First-principles data

V₈W (space group I4/mmm) | PBEsol+DMFT | largest lasting moment of a d shell in the paramagnet: 0.300 μB | largest instantaneous moment of a d shell: 1.906 μB | mass enhancement of the quasiparticles: 1.287
LiCa₂RuO₆ (space group I4/m), uniaxial strain ε = -0.8% along [110] | PBEsol+DMFT | largest lasting moment of a d shell in the paramagnet: 0.531 μB | largest instantaneous moment of a d shell: 1.752 μB | mass enhancement of the quasiparticles: 1.361
FeAl (iron monoaluminide) (space group Pm3̄m), uniaxial strain ε = -1% along [110] | PBEsol+DMFT | largest lasting moment of a d shell in the paramagnet: 0.574 μB | largest instantaneous moment of a d shell: 1.721 μB | mass enhancement of the quasiparticles: 1.733
HfTiVTe₆ (space group P3m1), +1.6% biaxial strain parallel to (0001) | PBEsol+DMFT | largest lasting moment of a d shell in the paramagnet: 1.616 μB | largest instantaneous moment of a d shell: 2.325 μB | mass enhancement of the quasiparticles: 2.395
HfTa₃Cr₄ (space group P4/mmm) | PBEsol+DMFT | largest lasting moment of a d shell in the paramagnet: 0.500 μB | largest instantaneous moment of a d shell: 1.992 μB | mass enhancement of the quasiparticles: 1.384
Pd₂MnGa (space group Fm3̄m) | PBEsol+DMFT | largest lasting moment of a d shell in the paramagnet: 3.896 μB | largest instantaneous moment of a d shell: 3.990 μB
Sc₃Fe₂RuSi₃ (space group Amm2), (001) in-plane biaxial strain of -3.6%, no out-of-plane cell relaxation | PBEsol+DMFT | largest lasting moment of a d shell in the paramagnet: 0.276 μB | largest instantaneous moment of a d shell: 1.691 μB | mass enhancement of the quasiparticles: 1.380
CoPd₇ (space group Fm3̄m) | PBEsol+DMFT | largest lasting moment of a d shell in the paramagnet: 1.946 μB | largest instantaneous moment of a d shell: 2.009 μB
PdTeO₃ (space group P2₁/m), -1% biaxial strain parallel to (001) | PBEsol+DMFT | largest lasting moment of a d shell in the paramagnet: 0.000 μB | largest instantaneous moment of a d shell: 0.799 μB
CaSr₂PdO₅ (space group Immm) | PBEsol+DMFT | largest lasting moment of a d shell in the paramagnet: 0.000 μB | largest instantaneous moment of a d shell: 1.096 μB
IrCo₂PdGa₄ (space group C2/m), ordered C2/m structure | PBEsol+DMFT | largest lasting moment of a d shell in the paramagnet: 0.508 μB | largest instantaneous moment of a d shell: 1.443 μB | mass enhancement of the quasiparticles: 1.728
Ni₂S₃ (nickel(III) sulfide) (space group R3̄m), at 4.5 gigapascals | PBEsol+DMFT | largest lasting moment of a d shell in the paramagnet: 0.049 μB | largest instantaneous moment of a d shell: 1.105 μB | mass enhancement of the quasiparticles: 1.177
CrPt₄ (space group P1̄), (100) in-plane biaxial strain of -3.6%, no out-of-plane cell relaxation | PBEsol+DMFT | largest lasting moment of a d shell in the paramagnet: 1.439 μB | largest instantaneous moment of a d shell: 2.527 μB | mass enhancement of the quasiparticles: 1.601
CrSn₂TaO₈ (space group Immm) | PBEsol+DMFT | largest lasting moment of a d shell in the paramagnet: 2.942 μB | largest instantaneous moment of a d shell: 3.076 μB
Co₃Si (space group P6₃/mmc) | PBEsol+DMFT | largest lasting moment of a d shell in the paramagnet: 0.351 μB | largest instantaneous moment of a d shell: 1.461 μB | mass enhancement of the quasiparticles: 1.646
Mn₂C (space group Pnnm), uniaxial strain ε = -0.8% along [010] | PBEsol+DMFT | largest lasting moment of a d shell in the paramagnet: 0.954 μB | largest instantaneous moment of a d shell: 2.174 μB | mass enhancement of the quasiparticles: 2.172
Fe₃B (triiron boride) (space group I4̄2m), -3% biaxial strain parallel to (001) | PBEsol+DMFT | largest lasting moment of a d shell in the paramagnet: 0.762 μB | largest instantaneous moment of a d shell: 1.915 μB | mass enhancement of the quasiparticles: 1.883
Mo₃Au (space group Pm3̄n) | PBEsol+DMFT | largest lasting moment of a d shell in the paramagnet: 0.096 μB | largest instantaneous moment of a d shell: 1.782 μB | mass enhancement of the quasiparticles: 1.123
Sc₄Co₂NiZn (space group R3̄m) | PBEsol+DMFT | largest lasting moment of a d shell in the paramagnet: 0.279 μB | largest instantaneous moment of a d shell: 1.437 μB | mass enhancement of the quasiparticles: 1.327
LaFeO₃ (lanthanum ferrite) (space group Imma), (001) in-plane biaxial strain of +1.6%, no out-of-plane cell relaxation | PBEsol+DMFT | largest lasting moment of a d shell in the paramagnet: 4.663 μB | largest instantaneous moment of a d shell: 4.693 μB
Nb₂W₂S₇Te (space group P3m1) | PBEsol+DMFT | largest lasting moment of a d shell in the paramagnet: 0.323 μB | largest instantaneous moment of a d shell: 1.726 μB | mass enhancement of the quasiparticles: 1.151
W₂MnPtNi₂ (space group P4mm), -1.6% biaxial strain parallel to (100) | PBEsol+DMFT | largest lasting moment of a d shell in the paramagnet: 2.479 μB | largest instantaneous moment of a d shell: 2.982 μB
RuPtPdNi₅ (space group P4/mmm) | PBEsol+DMFT | largest lasting moment of a d shell in the paramagnet: 0.431 μB | largest instantaneous moment of a d shell: 1.594 μB | mass enhancement of the quasiparticles: 1.661
CoNi4Ag3 (space group Cmm2), on the lattice of CoNi4Cu3 | PBEsol+DMFT | largest lasting moment of a d shell in the paramagnet: 1.123 μB | largest instantaneous moment of a d shell: 1.658 μB | mass enhancement of the quasiparticles: 2.427
3R-molybdenum diselenide, uniaxial strain ε = -2% along [0001] | PBEsol+DMFT | largest lasting moment of a d shell in the paramagnet: 0.000 μB | largest instantaneous moment of a d shell: 1.748 μB
ZrMn₂Pd₉ (space group P4/mmm), uniaxial strain ε = -1.2% along [100] | PBEsol+DMFT | largest lasting moment of a d shell in the paramagnet: 4.058 μB | largest instantaneous moment of a d shell: 4.144 μB
AuCoS2 (space group P63/mmc) | PBEsol+DMFT | largest lasting moment of a d shell in the paramagnet: 0.052 μB | largest instantaneous moment of a d shell: 1.267 μB
Co₂Pt₂Ni₃ (space group Cm) | PBEsol+DMFT | largest lasting moment of a d shell in the paramagnet: 1.393 μB | largest instantaneous moment of a d shell: 1.827 μB | mass enhancement of the quasiparticles: 2.795
Ca₂CrO₃I (space group P4/nmm), in the unit cell of Ca₂CrO₃Br | PBEsol+DMFT | largest lasting moment of a d shell in the paramagnet: 2.867 μB | largest instantaneous moment of a d shell: 3.020 μB
SrBiFeSnO6 (space group R3) | PBEsol+DMFT (remark: not the ground state) | largest lasting moment of a d shell in the paramagnet: 4.709 μB | largest instantaneous moment of a d shell: 4.736 μB
CrVZrN₃ (space group P3m1), +1.5% biaxial strain parallel to (0001) | PBEsol+DMFT | largest lasting moment of a d shell in the paramagnet: 2.448 μB | largest instantaneous moment of a d shell: 2.779 μB
Zr₃CrIn₂C₂ (space group P3m1) | PBEsol+DMFT | largest lasting moment of a d shell in the paramagnet: 1.423 μB | largest instantaneous moment of a d shell: 2.419 μB | mass enhancement of the quasiparticles: 2.085